First-principles data

With r²SCAN+rVV10, we obtain for the point defect V(Sn)^{0} (site 3 of 3) in Sn3SiGe4 (Cm) (32-atom simulation cell) (remark: doubtful) a total magnetic moment per cell of 0.370 μ_B and a highest spin moment of any atom of 0.048 μ_B.
Calculations on the point defect F(O) in calcite (calcium carbonate) (substitution level 1/24) with r²SCAN+rVV10 yield a total magnetic moment per cell of 1 μ_B and a highest spin moment of any atom of 0.272 μ_B.
Calculations on the point defect C(N) in a sheet of boron nitride (dopant: C, 25%) with PBE yield a total magnetic moment per cell of 1 μ_B and a highest spin moment of any atom of 0.283 μ_B.
With PBE, we obtain for the point defect Fe(Al) in In2AlPAs2 (Cm) (dopant: Fe, 25%) (remark: doubtful: the moment doesn't fit the electron count, so bands are partly filled on this k-mesh) a total magnetic moment per cell of 4.621 μ_B and a highest spin moment of any atom of 3.264 μ_B.
With MS2, we obtain for a neutral P vacancy in CuPt-ordered Ga2PAs (R3m) (28-atom cell) a total magnetic moment per cell of 0.976 μ_B and a highest spin moment of any atom of 0.067 μ_B.
Calculations on Sb substituting for Cd (site 2 of 2) in CdAlGaS4 (P2) (1 in 4) with WC (remark: doubtful) yield a total magnetic moment per cell of 0.154 μ_B and a highest spin moment of any atom of 0.085 μ_B.
With PBE, we obtain for Mn substituting for Zn (site 2 of 3) in MgZn5O6 (R3) (1 in 10) a total magnetic moment per cell of 4.99 μ_B and a highest spin moment of any atom of 4.330 μ_B.
Calculations on the point defect Zn(Na) in B1 sodium fluoride (substitution level 1/16) with PBEsol yield a total magnetic moment per cell of 1 μ_B and a highest spin moment of any atom of 0.388 μ_B.
Calculations on the point defect Sb(Sn) in TiSnS3Se (P3m1) (substitution level 1/4) with r2SCAN (remark: doubtful: the moment doesn't fit the electron count, so bands are partly filled on this k-mesh) yield a total magnetic moment per cell of 0.573 μ_B and a highest spin moment of any atom of 0.082 μ_B.
Calculations on B substituting for Si in alpha-quartz SiO2 (P3121) (1 in 9) with PBEsol yield a total magnetic moment per cell of 1 μ_B and a highest spin moment of any atom of 0.239 μ_B.
Calculations on the point defect Ta(Mo) in calcium molybdate (I41/a) (dopant: Ta, 10%) with PBE (remark: doubtful) yield a total magnetic moment per cell of 0.000 μ_B and a highest spin moment of any atom of 0.000 μ_B.
Calculations on the point defect As(S) (next to 3 Sn) in HfSn2S6 (C2/m) (substitution level 1/18) with PBE+D3(BJ) (remark: doubtful) yield a total magnetic moment per cell of 0.093 μ_B and a highest spin moment of any atom of 0.017 μ_B.
Calculations on the point defect Mg(Ti)^{0} in Mg2TiSiO6 (R3) (40-atom simulation cell) with PBEsol yield a total magnetic moment per cell of 1.999 μ_B and a highest spin moment of any atom of 0.201 μ_B.
Calculations on the point defect V(F)^{0} in rutile-type iron(II) fluoride (24-atom simulation cell) with r2SCAN yield a total magnetic moment per cell of 1 μ_B and a highest spin moment of any atom of 3.740 μ_B.
With LDA, we obtain for the point defect Ti(V)^{0} in TiVO3 (R3c) (40-atom simulation cell) a total magnetic moment per cell of 1 μ_B and a highest spin moment of any atom of 1.101 μ_B.
With PBE0, we obtain for the point defect Ta(Zr) in PZT 50/50 (Pmm2) (substitution level 1/4) (remark: doubtful) a total magnetic moment per cell of 0.250 μ_B and a highest spin moment of any atom of 0.053 μ_B.